DFT results

HSE run on BaInTaO5 (110) in #15, 11.0 Å thick layer finished: calculated energy band gap = 4.2 eV
GGA-PBEsol run on NbW in P4/nmm finished: mean density of states in a window of roughly ±0.2 eV centred on EF = 0.588 states/eV per atom
TM run on Ba2PoMnO6 in #225, neutral Mn_i, 40-atom supercell, referenced to the pure elements (remark: not the ground state; doubtful: it includes the strain energy of another functional's geometry) finished: formation enthalpy = 3.2 eV
PBEsol+U run on SrNi2TeO6 in #146, neutral Cu_i, supercell size: 40 atoms finished: cell spin magnetic moment = 1.001 Bohr magnetons, max. atomic spin moment ms = 1.751 Bohr magnetons